Calculated properties

compound, symmetry, case, theory, remark, quadrupole coupling eQVzz/h of ⁶⁹Ga [MHz]
wurtzite GaN, P63mc, "interstitial Fe, charge +3, spin 5/2, about C3v symmetry, nucleus: Ga with 4 N at 1.88 to 2.06 Å and 1 Fe at 2.54 Å, 2.54 Å from the atom with the most spin, mean of 3 alike", r2SCAN on HSE06 geometries, "the sign means little, as η is near 1", -41.9